First-principles data

formula & case & method & result \\
\hline
encounter complex of NiCl₂ and NH₃ en route to the oxidative-addition product NiH(NH₂)Cl₂ in the gas phase & triplet electronic state & ωB97X-D3(BJ) & N–H distance (bond broken in the reaction) 1.02 Å; MBO of the N–H bond that breaks in the reaction 0.98; distance between the Ni and N atoms that become bonded in the reaction 2.04 Å; MBO(Ni–N) for the bond formed during the reaction 0.47; distance between the Ni and H atoms that become bonded in the reaction 2.58 Å; MBO(Ni–H) for the bond formed during the reaction 0.00 \\
transition state of the gas-phase oxidative addition Rh(acac)(CO) + NH3 → RhH(acac)(NH2)(CO) & singlet path; acac: acetylacetonate & ωB97X-D3(BJ) & length of the breaking N–H bond 1.65 Å; bond order (Mayer) of the N–H bond undergoing cleavage 0.35; incipient Rh–N bond distance 2.00 Å; MBO of the forming Rh–N bond 0.77; incipient Rh–H bond distance 1.54 Å; MBO of the forming Rh–H bond 0.72 \\
transition state of the gas-phase oxidative addition Ir(C2H4)(acac) + NH3 → IrH(C2H4)(acac)(NH2) & singlet path; acac: acetylacetonate & ωB97X-D3(BJ) & length of the breaking N–H bond 1.51 Å; bond order (Mayer) of the N–H bond undergoing cleavage 0.33; incipient Ir–N bond distance 2.05 Å; MBO of the forming Ir–N bond 0.72; incipient Ir–H bond distance 1.58 Å; MBO of the forming Ir–H bond 0.71 \\
transition state of the gas-phase oxidative addition IrCp(CO) + NH3 → IrH(NH2)Cp(CO) & singlet PES & ωB97X-D3(BJ) & length of the breaking N–H bond 1.40 Å; bond order (Mayer) of the N–H bond undergoing cleavage 0.29; incipient Ir–N bond distance 2.12 Å; MBO of the forming Ir–N bond 0.64; incipient Ir–H bond distance 1.63 Å; MBO of the forming Ir–H bond 0.65 \\
reactant complex of the gas-phase oxidative addition Rh(acac)(CO) + NH3 → RhH(acac)(NH2)(CO) & singlet; acac: acetylacetonate & ωB97X-D3(BJ) & N–H distance (bond broken in the reaction) 1.02 Å; MBO of the N–H bond that breaks in the reaction 0.96; distance between the Rh and N atoms that become bonded in the reaction 2.09 Å; MBO(Rh–N) for the bond formed during the reaction 0.54; distance between the Rh and H atoms that become bonded in the reaction 2.53 Å; MBO(Rh–H) for the bond formed during the reaction 0.00 \\